{"formula": "Rh6Sn3B2Bi2", "sg": "P-62m", "xc": "r2SCAN meta-GGA", "average QTAIM atomic volume of Rh [Å^3]": 17.0, "average QTAIM atomic volume of Sn [Å^3]": 18.5, "average QTAIM atomic volume of B [Å^3]": 7.0, "average QTAIM atomic volume of Bi [Å^3]": 23.8}
{"formula": "RbK2GaAs2", "sg": "Ibam", "xc": "r2SCAN+rVV10", "formation energy relative to the convex hull [meV atom⁻¹]": 22, "crystal binding energy relative to isolated atoms [eV atom⁻¹]": 2.54, "mass per unit volume [g cm⁻³]": 3.29}